Simulation summary

PbF2(111) in the β phase, reaction Pb(OCH3)2* → Pb vacancy + Pb(OCH3)2(g) at a top Pb atom (originally bonded to 7 F), 1.35 nm² cell
functional: HSE06-D3(BJ)//r2SCAN+rVV10
remark: not checked against measurements; may include a rearrangement of the surface; the vacancy's form may be peculiar to r2SCAN+rVV10
desorption energy of the etch product: 2.75 eV

diamond-cubic germanium in Fd-3m, no. 227, defect pair of substitutional B and substitutional N, at the measured lattice, charge 0, C3v symmetry, local vibrational mode: the 2nd highest of 3, 2-fold degenerate
functional: r2SCAN
harmonic wavenumber: 545 cm-1
harmonic wavenumber (64-site cell, one k-point): 557 cm-1
harmonic wavenumber (¹⁵N in place of ¹⁴N at the defect's N): 528 cm-1

GaF3(01-12) at its sixfold site, reaction Ga* + F* + HCOOH(g) → Ga(HCOO)* + HF(g) at a top Ga atom (originally bonded to 6 F), 2.01 nm² cell
functional: HSE06-D3(BJ)//r2SCAN+rVV10
remark: not checked against measurements; a state may be metastable
reaction energy of the ligand's uptake: -1.05 eV

short-circuited W(110)/Hf0.5Zr0.5O2(001)/W(110) capacitor with a polar Pca2_1 film, 8 cation planes thick, ordered alloy, bcc W strained to fit the film, abrupt single-domain model, polarization counted from cubic fluorite, with Sr in place of all the outermost cations and 1 O removed for each outermost cation at its top interface, polarized away from the top interface
functional: LDA on r2SCAN+rVV10 geometries
remark: the same calculation in HSE06 missed its lab check
electron barrier (interface that the polarization points away from): 0.75 eV
electron barrier (interface that the polarization points toward): 1.73 eV
hole barrier (interface that the polarization points away from): 3.25 eV
hole barrier (interface that the polarization points toward): 2.27 eV

baddeleyite (zirconium dioxide), defect pair of a F atom occupying an O lattice site and a N atom occupying an O lattice site, charge +1, spin 1/2, on the O site with 3 Zr at a mean 2.09 Å and the O site with 3 Zr at a mean 2.09 Å, about C1 symmetry, nucleus: Zr with 5 O at 2.04 to 2.23 Å, 1 F at 2.20 Å and 1 N at 2.20 Å, 2.2 Å from the atom with the most spin
functional: HSE06
remark: this charge is never the stable one; the isotropic part is numerically unsure by about 3 MHz; the isotropic part lacks core polarization
principal ⁹¹Zr hyperfine value (smallest in size): 10.0 MHz
principal ⁹¹Zr hyperfine value (middle in size): 10.6 MHz
principal ⁹¹Zr hyperfine value (largest in size): 12.0 MHz

diniobium nitride in P-31m, no. 162, vacancy-mediated migration of Cr, on Nb's site, paired with a vacancy of Nb
functional: r2SCAN
remark: not checked against measurements; activation energies built on it missed their lab check
migration barrier (within the (001) plane): 2.80 eV
upper bound on the migration barrier (in all three dimensions): 3.52 eV
top of the highest hop in which the guest moves (above the lowest guest-vacancy pair): 2.61 eV

the aqueous cleavage of the Si-O bond of Si(OSiH3)F2-OSiH3 (a cluster model of SiO2) by HF2⁻, 2 further explicit waters, etchant at 1 mol/L, associative path
functional: ωB97M-V/SMD//B3LYP-D4
remark: this method missed its lab check
Gibbs energy barrier at 25 °C (largest rise from the reactants or any minimum reached first): 25.6 kJ/mol
log10 of the Eyring rate per bond in s⁻¹ (25 °C, 1 mol/L of etchant): 8.3
log10 of the second-order Eyring rate constant per bond in L mol⁻¹ s⁻¹ (25 °C, dilute limit): 8.3

tungsten carbide in P-6m2, no. 187, titanium impurity atoms dissolved, rich limits set by the pure elements or spontaneous vacancies, ignoring other compounds
functional: RPBE on r2SCAN geometries
remark: not checked against measurements
equilibrium activation energy of diffusion as an interstitial, from its most stable site (W-rich): 10.90 eV
equilibrium activation energy of diffusion as an interstitial, from its most stable site (C-rich): 11.30 eV

interstitial H near the a-Al2O3/a-SiO2 interface, 4.3 Å into the amorphous SiO2 from interface 2, bonded to 1 O at charge +1, bonded to 1 Si at charge -1
functional: HSE06
remark: one site in one model; shallow levels aren't counted; its depth differs with its charge
stable charge with the Fermi level at the VBM of amorphous Al2O3: 1 e
stable charge with the Fermi level at the CBM of amorphous Al2O3: -1 e

monoclinic hafnia, defect pair of a W atom occupying a Hf lattice site and a Zr atom occupying a Hf lattice site, charge 0, spin 1, about C1 symmetry, nucleus: Hf with 7 O at 2.05 to 2.24 Å, 3.42 Å from the atom with the most spin
functional: r2SCAN on HSE06 geometries
net spin on the atom (in its Voronoi cell): 0.005 electrons

Rh(hfac)(CO)2* → Rh(hfac)(CO)* + CO* on Rh(111) with 15.9 Zn atoms nm⁻² preadsorbed, 1.57 nm² cell, hfac: hexafluoroacetylacetonate
functional: harmonic transition-state theory on RPBE//rev-vdW-DF2
remark: the barrier may be too high, as the path starts above the reactants' lowest state; may be too fast, as any rise to the separated fragments isn't counted
log10 of the reaction probability per collision from the gas (300 °C): -18.0

Co substituting for Al at the Σ3 (112)[1-10] symmetric tilt grain boundary in CsCl-type IrAl, substituting for Al 1.3 Å from the boundary plane, one solute atom per 0.88 nm²
functional: r2SCAN
remark: not checked against measurements
segregation energy from a substitutional site in bulk IrAl (negative if bound): -0.12 eV

Ti substituting for Si at the coincidence interface of tetragonal WSi2(110) with Ti-terminated TiN(111), substituting on the most open Si site, one solute atom per 0.71 nm², matched at 4:9 surface cells, rotated by 0.2°, TiN strained by 1.2% and 0.4%
functional: r2SCAN
remark: not checked against measurements; an idealized interface, with no sites tried inside the TiN
segregation energy from a substitutional site in bulk WSi2 (negative if bound): -0.57 eV

reaction Ni(cyclo[CCHCHCHCH])(Cp)* → Ni(Cp)* + cyclo[CCHCHCHCH]* on Al-terminated Ni2Al3(10-11)
functional: rev-vdW-DF2
remark: this method missed its lab check; the barrier may be too low, as DFT didn't follow the whole path
activation barrier from the adsorbed reactant: 0.31 eV

zirconium disilicide in Cmcm, no. 63, (101) slab, C49 structure, axes c < a < b, 13.0 Å slab, relaxed in the 1×1 cell, a cut that shares one atomic plane's atoms between the two sides, with Si outermost on one side and Zr and Si on the other, on the side cut with Si outermost, for the Si atom 0.07 Å below the outermost atom
functional: r2SCAN
remark: may depend on the slab's thickness
outward displacement from the bulk site: 0.30 Å
lateral displacement from the bulk site: 0.29 Å
Bader charge: -0.74 e
shortest Si-Si distance: 2.339 Å

β-silicon nitride in P63/m, no. 176, defect pair of a C atom occupying a Si lattice site and a Ti atom occupying a Si lattice site, net spin 0 μB at charge -2 and 1 μB at charge -3, in a metastable form at charge -2
functional: HISS
remark: it has rearranged away from the named sites; such values missed their lab check
vertical emission energy if radiative (electron capture at charge -2): 1.22 eV
vertical photoionization energy (electron release from charge -3): 2.78 eV
vertical emission energy if radiative (hole capture at charge -3): 3.84 eV
vertical photoionization energy (hole release from charge -2): 5.40 eV

gas-phase reaction Mo(MeCp)(CO)(NO) + SiH3NHSiH3 → MoH(N(SiH3)2)(MeCp)(CO)(NO), second reactant: a molecular model of an imide bridge; surface modeled: silicon nitride
functional: ωB97X-D3(BJ)
remark: the path may end in a higher isomer of the product
Hirshfeld charge on the Mo in the product: 0.51 e

a single Pd adatom on bare InP(110)
functional: r2SCAN+rVV10
remark: the adatom is metastable, as it's lower once it enters or rearranges the surface; it lies within the top layers, so is no ordinary adatom
distance to the nearest P atom (at its lowest site): 2.36 Å
height above the clean surface's outermost atom (at its lowest site): -0.53 Å
Bader charge (at its lowest site): -0.23 e
magnitude of its Hirshfeld spin moment (at its lowest site): 0.00 μB

F-43m InSb host with tin incorporated at 3.12% of the indium lattice positions (4.5×10²⁰ cm⁻³), periodic array of neutral dopants, at the undoped r2SCAN+rVV10 lattice, no spin-orbit coupling
functional: LAK on r2SCAN geometries
remark: not checked against measurements
shift of the valence band edge on doping (aligned at the host's cores): -0.035 eV
spectral weight kept by the valence band edge: 100 %
share of the valence band edge on Sn: 0.5 %
shift of the conduction band edge on doping (aligned at the host's cores): -0.112 eV
spectral weight kept by the conduction band edge: 92 %
share of the conduction band edge on Sn: 3.7 %

OH-terminated α-cristobalite SiO2(101) bearing 4.9 single Si–OH groups per square nanometer, surface O atom (bonded to H and Si, and to Mn of the adsorbate; level with the adsorbate-free surface's top heavy atom) beside the adsorbed product of the step O-H* + Mn(EtCp)2 → O-Mn(EtCp)* + EtCpH, coverage 0.61 per nm²
functional: r2SCAN on r2SCAN+rVV10 geometries
remark: the product may have lower forms
Bader charge of O (ground state): -1.46 e
Bader charge of O (with the core hole, counting its charge): -0.90 e

3C-silicon carbide in F-43m, no. 216, defect pair of a B atom occupying a C lattice site and a B atom occupying a Si lattice site, 3C polytype, charge +1, spin 1/2, about Cs symmetry
functional: DD-PBE0 on HSE06 geometries
remark: probably depends on the cell's size
net spin on all the B atoms: 0.25 electrons
net spin on all the C atoms: 0.59 electrons
net spin on all the Si atoms: 0.16 electrons

Ni3Si in Pm-3m, Ir migration by the vacancy mechanism, on Ni's site, paired with a vacancy of Ni
functional: RPBE on r2SCAN geometries
remark: not checked against measurements
solute-vacancy binding energy (positive if they attract): 0.17 eV

nickel in Fm-3m, no. 225, in shear on (110) along [001], other stresses relaxed
functional: r2SCAN
remark: the same calculation in PBEsol missed its lab check; in PBEsol an instability sets in before the peak
ideal shear strength (first peak of the true stress): 30.8 GPa

amorphous indium zinc oxide with an atomic In:Zn ratio of 1:2, O atom (bonded to 2 In and 1 Zn; 3.07 Å from the defect) at interstitial H (charge -1; as H on metal; nearest metals In at 1.9 Å, Zn at 2.0 Å, In at 2.2 Å, In at 3.2 Å and In at 3.2 Å)
functional: LAK on r2SCAN geometries
remark: such values missed their lab check; a learned potential made the glass; usually not the lowest form at this charge; the sign means little, as η is near 1
quadrupole coupling C_Q of ¹⁷O: -3.64 MHz